Simulation summary

Ba2SiS4 (barium thiosilicate) in P2_1/m, hole carriers; r²SCAN + SOC; S at carrier concentration 1e+18 cm⁻³ and T = 900 K 748 μV K⁻¹; S at carrier concentration 1e+19 cm⁻³ and T = 900 K 550 μV K⁻¹; S at carrier concentration 1e+20 cm⁻³ and T = 900 K 352 μV K⁻¹; S at carrier concentration 1e+21 cm⁻³ and T = 900 K 164 μV K⁻¹